Simulation summary

We ran mBEEF on tetragonal AuIn<sub>4</sub>Pd in P4/mmm and found that its density of states N(E) averaged over approximately E<sub>F</sub> ± 0.2 eV is 0.326 states/eV per atom.
We ran PBEsol on B11 TiAu in P4/nmm (+1.6% uniaxial strain along [001]) and found that its density of states N(E) averaged over approximately E<sub>F</sub> ± 0.2 eV is 0.520 states/eV per atom, its ⟨v<sub>F</sub>⟩ is 4.297 10⁵ m/s, its strain energy per atom is 1.662 meV per atom and its longitudinal stress in uniaxial tension (+) or compression (−) is 1.934 GPa.
When monoclinic NiV in P2<sub>1</sub>/m (uniaxially strained by -0.8% along [010]) is calculated with LDA, the density of states N(E) averaged over approximately E<sub>F</sub> ± 0.2 eV is 1.239 states/eV per atom, the ⟨v<sub>F</sub>⟩ is 2.495 10⁵ m/s, the strain energy per atom is 0.686 meV per atom and the longitudinal stress in uniaxial tension (+) or compression (−) is -2.612 GPa.
We ran HSE06 on cubic AlNi<sub>2</sub>Si in Fm-3m and found that its density of states N(E) averaged over approximately E<sub>F</sub> ± 0.2 eV is 0.206 states/eV per atom, its ⟨v<sub>F</sub>⟩ is 11.29 10⁵ m/s, its G<sub>VRH</sub> is 67.38 GPa, its Young's modulus E in the Hill approximation is 181.6 GPa, its elastic stiffness coefficient c<sub>11</sub> is 245.2 GPa and its elastic stiffness coefficient c<sub>12</sub> is 175.7 GPa.
When tetragonal CLu<sub>4</sub>NO<sub>2</sub> in I4/mmm is calculated with optB88-vdW, the density of states N(E) averaged over approximately E<sub>F</sub> ± 0.2 eV is 0.165 states/eV per atom.
We ran WC on monoclinic Ca<sub>2</sub>PdSn<sub>3</sub> in Cm and found that its density of states N(E) averaged over approximately E<sub>F</sub> ± 0.2 eV is 0.443 states/eV per atom.
We ran r2SCAN on trigonal Au<sub>2</sub>Zn<sub>3</sub> in P-3m1 and found that its density of states N(E) averaged over approximately E<sub>F</sub> ± 0.2 eV is 0.295 states/eV per atom.
When tetragonal CaFe<sub>2</sub>Si<sub>2</sub> in I4/mmm (uniaxially strained by -2% along [100]) is calculated with HSE06, the density of states N(E) averaged over approximately E<sub>F</sub> ± 0.2 eV is 0.399 states/eV per atom, the spin polarisation near the Fermi level is -12.22 % and the largest atomic spin magnetic moment is 3.010 μ_B.